formula  system  method  remark  energy relative to the bulk rutile (P42/mnm) phase and free NH3 and H2O at 0 K [meV per cation]  bulk energy of the corresponding polymorph with respect to rutile (P42/mnm) [meV per cation]
I41/amd TiO$_{2}$ (anatase) as a freestanding (101) slab 4 cation layers thick  2 × (NH in place of O) per 39 Å² on each face, 2×1 supercell  r²SCAN+rVV10  not checked against measurements; these methods wrongly put other TiO2 phases below rutile  479.1  -4.3